{"formula": "amorphous InGaZnO4 (cooled at 270 K/ps)", "case": "O atom (neighbours Zn at 1.96 Å (which has 4 O), Zn at 1.98 Å (4 O), In at 2.05 Å (4 O); 2.93 Å from the defect) at an O vacancy (charge +2; the missing O was bonded to 1 In and 2 Zn; nearest metals Zn at 1.9 Å, Zn at 2.3 Å, In at 2.4 Å, Zn at 3.3 Å and In at 3.3 Å)", "xc": "r2SCAN with a full core hole", "remark": "such values missed their lab check; a learned potential made the glass", "ΔE_onset (O K-edge XAS, relative to the same atom without the defect) [eV]": -1.16, "O K-edge XAS centroid shift vs. the same atom in the defect-free structure [eV]": 0.12}